First-principles data

PET-MAD-S 1.6 (machine-learned potential) gives TaNb2C3 in R32 (+3% uniaxial strain along [0001]) an elastic strain energy of 15.59 meV per atom and an applied uniaxial stress (σ > 0 for tension) of 13.26 GPa.
GGA-PBE gives tetragonal Ba2SnTiO6 in P4/mmm (+4.5% biaxial strain in the (001) plane) an elastic strain energy of 43.68 meV per atom and a ⟨σ_∥⟩ (tension positive) of 10.46 GPa.
GFN1-xTB (tight binding) gives orthorhombic CoNi4Si10 in Immm (+3% uniaxial strain along [001], other dimensions held) an elastic strain energy of -5.929 meV per atom and an applied uniaxial stress (σ > 0 for tension) of -5.013 GPa.
r2SCAN+rVV10 gives 2H-WSe2 (+1.2% biaxial strain in the (0001) plane) an elastic strain energy of 4.103 meV per atom and a ⟨σ_∥⟩ (tension positive) of 2.691 GPa.
r²SCAN predicts that rhombohedral LiAsF6 in R-3 (+1.6% biaxial strain in the (0001) plane, other dimensions held) (remark: doubtful: the pseudopotential, basis or grid may have caused an error) has an elastic strain energy of -0.368 meV per atom and a ⟨σ_∥⟩ (tension positive) of 0.676 GPa.
GGA-PBEsol predicts that monoclinic HfSnS2Se2 in Cm (+1.6% biaxial strain in the (001) plane) has an elastic strain energy of 2.770 meV per atom and a ⟨σ_∥⟩ (tension positive) of 1.191 GPa.
GGA-PBEsol gives trigonal Mg4GeSiO8 in P3m1 (+2.25% biaxial strain in the (10-10) plane) (remark: doubtful) an elastic strain energy of 8.014 meV per atom.
PET-MAD-S 1.6 (machine-learned potential) predicts that Ga2AlP3 in I-4m2 (+1% biaxial strain in the (110) plane) has an elastic strain energy of 1.704 meV per atom and a ⟨σ_∥⟩ (tension positive) of 1.271 GPa.
PET-OMat-S (machine-learned potential) gives MgCd5S6 in P31m (+3% uniaxial strain along [0001], other dimensions held) an elastic strain energy of 5.968 meV per atom and an applied uniaxial stress (σ > 0 for tension) of 2.485 GPa.
GGA-PBE predicts that KYS2 in R-3m (+1.5% biaxial strain in the (0001) plane) has an elastic strain energy of 3.624 meV per atom and a ⟨σ_∥⟩ (tension positive) of 1.451 GPa.
Stillinger-Weber (force field) predicts that tetragonal ordered Cd0.2Zn0.8Se in I-4m2 (+1.6% uniaxial strain along [110]) has an elastic strain energy of 1.189 meV per atom and an applied uniaxial stress (σ > 0 for tension) of 1.014 GPa.
PBE+D3(BJ) gives trigonal ordered AgCl0.25I0.75 in P3m1 (+1.5% shear strain between [1-100] and [0001]) an elastic strain energy of 0.112 meV per atom and a shear stress component of 0.085 GPa.
rigid-ion Morse (force field) gives orthorhombic TiSi2O6 in C222 (+2% biaxial strain in the (001) plane) an elastic strain energy of 4.473 meV per atom and a ⟨σ_∥⟩ (tension positive) of 2.297 GPa.
GGA-PBEsol predicts that tetragonal Sr2TiRuO6 in P4/mmm (-1.2% biaxial strain in the (100) plane) (remark: doubtful) has an elastic strain energy of 4.154 meV per atom and a ⟨σ_∥⟩ (tension positive) of -4.501 GPa.
GGA-PBEsol predicts that MgZn5O6 in P3m1 (+2% biaxial strain in the (0001) plane, other dimensions held) has an elastic strain energy of 8.735 meV per atom and a ⟨σ_∥⟩ (tension positive) of 5.964 GPa.
GGA-PBE gives rhombohedral Y2Sc3N5 in R-3m (-3% biaxial strain in the (0001) plane) an elastic strain energy of 31.64 meV per atom and a ⟨σ_∥⟩ (tension positive) of -13.63 GPa.
MEAM (force field) predicts that monoclinic NiCu4 in C2/m (-1% biaxial strain in the (100) plane) has an elastic strain energy of 1.841 meV per atom and a ⟨σ_∥⟩ (tension positive) of -2.548 GPa.
GFN1-xTB (tight binding) gives orthorhombic ordered Sn0.3Ge0.3Si0.4 in Imm2 (-1.5% biaxial strain in the (001) plane) an elastic strain energy of 3.347 meV per atom and a ⟨σ_∥⟩ (tension positive) of -1.272 GPa.
PET-MAD-S 1.6 (machine-learned potential) gives cubic HfPtSi in F-43m (-1% biaxial strain in the (110) plane) an elastic strain energy of 3.169 meV per atom and a ⟨σ_∥⟩ (tension positive) of -2.840 GPa.
GGA-PBE predicts that rhombohedral ordered Ge0.7Si0.3 in R3m (+1.5% uniaxial strain along [0001]) has an elastic strain energy of 2.203 meV per atom and an applied uniaxial stress (σ > 0 for tension) of 2.088 GPa.
PET-OMat-S (machine-learned potential) predicts that monoclinic Nb3W4 in Cm (+1.5% shear strain between [010] and [001]) has an elastic strain energy of 1.038 meV per atom and a shear stress component of 1.302 GPa.
PBE+D4 predicts that CdZn2O3 in Imm2 (+1.5% biaxial strain in the (100) plane) has an elastic strain energy of 3.406 meV per atom and a ⟨σ_∥⟩ (tension positive) of 2.747 GPa.
GGA-PBEsol predicts that defect chalcopyrite CdGa2Te4 (+1.5% uniaxial strain along [001]) has an elastic strain energy of 0.612 meV per atom and an applied uniaxial stress (σ > 0 for tension) of 0.439 GPa.
SevenNet-l3i5 (machine-learned potential) gives an isolated sheet of HfTiSe2Te2 (+1% uniaxial strain along a shortest lattice vector) an elastic strain energy of 0.499 meV per atom and a σ_2D (uniaxial, tensile positive) of 0.382 N/m.
MACE-MPA-0+D3(BJ) (machine-learned potential) predicts that monoclinic HfTi2SiO8 in Pm (+1.5% uniaxial strain along [010]) has an elastic strain energy of 2.268 meV per atom and an applied uniaxial stress (σ > 0 for tension) of 4.688 GPa.
SevenNet-l3i5 (machine-learned potential) gives trigonal MgCdSSe in P3m1 (-0.8% biaxial strain in the (10-10) plane) an elastic strain energy of 0.737 meV per atom and a ⟨σ_∥⟩ (tension positive) of -0.558 GPa.
GGA-PBE gives Pb2AlNbO6 in P4/mmm (+2% biaxial strain in the (100) plane, other dimensions held) an elastic strain energy of 10.82 meV per atom and a ⟨σ_∥⟩ (tension positive) of 6.969 GPa.
MACE-MPA-0+D3(BJ) (machine-learned potential) gives orthorhombic ordered MoSe1.5Te0.5 in Imm2 (-3% biaxial strain in the (010) plane) an elastic strain energy of 23.06 meV per atom and a ⟨σ_∥⟩ (tension positive) of -6.060 GPa.
PET-OMAD-S (machine-learned potential) predicts that an isolated sheet of NiSe (+4% biaxial strain in its plane) has an elastic strain energy of 6.899 meV per atom and an average in-plane stress σ_2D (+ tensile, − compressive) of 0.719 N/m.
PET-MAD-S 1.6 (machine-learned potential) gives monoclinic Sn3SeTe2 in C2/m (-1.6% uniaxial strain along [010]) an elastic strain energy of 0.911 meV per atom and an applied uniaxial stress (σ > 0 for tension) of -0.597 GPa.
GGA-PBEsol predicts that half-Heusler YNiBi (+3% biaxial strain in the (001) plane, other dimensions held) has an elastic strain energy of 24.84 meV per atom and a ⟨σ_∥⟩ (tension positive) of 5.752 GPa.
RPBE predicts that Ti3SiO8 in Cmmm (+3.6% shear strain between [010] and [100]) has an elastic strain energy of 2.248 meV per atom and a shear stress component of 1.988 GPa.